First-principles data

compound, symmetry, system, functional, work function [eV]
CaIrInGa2Al, No. 51, "(001) facet, thickness t = 21.3 Å", GGA-PBEsol, 3.26